Calculated properties

| compound | case | theory | remark | O 1s BE shift (initial state only) vs. mean O BE of the defect-free film [eV] | O 1s BE shift (initial state only, same atom, defective minus pristine) [eV] |
|---|---|---|---|---|---|
| amorphous multicomponent oxide with In, Ga and Zn cations in a mole ratio of 2:1:1 | O atom (bonded to 2 In and 1 Ga; 1.67 Å from the defect) at interstitial H (charge -1; as a hydroxyl; nearest metals Ga at 2.5 Å, Ga at 2.6 Å, In at 2.7 Å, In at 2.7 Å and In at 2.8 Å) | r2SCAN meta-GGA | not checked against measurements; a learned potential made the glass; metals trap two of the electrons, and in HSE06 such forms are almost never as stable as charge +1; includes a lasting rearrangement of the glass; without the cell's charged background, about 0.2 eV higher per unit of positive charge; with the core hole its sign may differ | 0.10 | 0.20 |